Simulation summary

With DD-PBE0 on HSE06 geometries, we obtain for Pd on Zr's site in monoclinic ZrO2 (space group P21/c) (charge -1, spin 1/2, about C1 symmetry) a net spin magnetization summed over all O sites of 0.32 electrons, a net spin magnetization summed over all Pd sites of 0.65 electrons and a net spin magnetization summed over all Zr sites of 0.03 electrons.

Calculations on a Ga atom (bonded to 4 O; 3.69 Å from the defect) at an O vacancy with one H 2.2 Å away (charge -1; as H on metal; the missing O was bonded to 2 Ga and 1 Zn; the metals nearest to the vacant site are Ga at 1.6 Å, Ga at 1.6 Å, Zn at 2.1 Å, Ga at 3.2 Å and Zn at 3.4 Å) in InGaZnO4 (amorphous, quench rate = 3 K/ps) with r²SCAN (remark: not checked against measurements; a learned potential made the glass; metals trap two of the electrons, and in HSE06 such forms are almost never as stable as charge +1; without the cell's charged background, about 0.2 eV higher per unit of positive charge; with the core hole its sign may differ) yield an initial-state gallium 1s core-electron binding energy minus its mean value in the film without defects of -0.09 eV and a Ga 1s binding energy shift without final-state effects, relative to the same atom in the absence of the defect of -0.02 eV.

With GGA-PBEsol, we obtain for Al,Ta-codoped polar orthorhombic HfO2 (Pca2₁) with 6.25% Al and 6.25% Ta on the cation sites (film orientation (001), biaxial strain 0%, one Hf28Al2Ta2O64 SQS, switching path: uniform, polar ↔ spacer layer swap) (remark: not checked against measurements) a ferroelectric switching energy barrier of 41.3 meV per formula unit, an energy difference between the reversed and initial states at fixed dopant positions of 8.6 meV per formula unit and a c-axis spontaneous polarization, half the polarization change on switching of 49.5 μC/cm².

With PBEsol on rescaled r2SCAN geometries, we obtain for an extra Ar atom in amorphous WSi2 (mean over cells, without zero-point energy) (remark: not checked against measurements; a cell of the glass isn't fully settled; the settled glass's own saddles weren't calculated, which makes the barrier unsure; the chain of hops may not join up in DFT; for H in metallic glasses such barriers are mostly above the measured ones; a learned potential made the glass) a solution energy plus diffusion barrier per atom, from Ar gas of 8.78 eV.

Calculations on the transition state of phosphorus in-diffusion at the aluminum-terminated Al3Ti(110) surface (θ_P = 1.4 atoms/nm², between the lowest surface minimum and the lowest subsurface minimum at depth ≤ 2.15 Å) with rev-vdW-DF2 (remark: the saddle leads to a state with a displaced host atom) yield a P height above the topmost atoms of the clean surface of -1.09 Å, a d_min(P–Al) of 2.30 Å, a d_min(P–Ti) of 2.68 Å and a Bader net atomic charge Q(P) of -2.52 e.

With PW6B95-D3(BJ)//ωB97X-D3(BJ), we obtain for the protonolysis channel of the gas-phase HfI4 + (CH3)3CNH2 reaction leading to Hf((CH3)3CNH)I3 + HI (remark: the same calculation in ωB97M-V missed its lab check on transition metals' reaction enthalpies) an enthalpy of reaction at 298 K of 47.3 kJ/mol.

Calculations on Pb_Al in alpha-Al2O3 (charge 0, spin 1/2, about C3 symmetry, nucleus: Al with 6 O at 1.81 to 1.99 Å, 3.17 Å from the atom with the most spin, mean of 3 alike) with HSE06 yield a ²⁷Al CQ of -4.18 MHz, an asymmetry parameter of the electric-field-gradient (EFG) tensor of 0.86, a Voronoi spin population of the atom of -0.001 electrons and an integrated s spin density inside the atomic PAW sphere of -0.001 electrons.

Calculations on a single O adatom on Al(110) with r2SCAN+rVV10 yield a nearest-neighbor Al distance at the lowest-energy site of 1.81 Å, a height h at the preferred adsorption site, above the top atom of the clean surface of 0.43 Å, a Bader charge at the lowest-energy site of -1.84 e and an adatom spin moment magnitude (Hirshfeld) at the preferred adsorption site of 0.00 μB.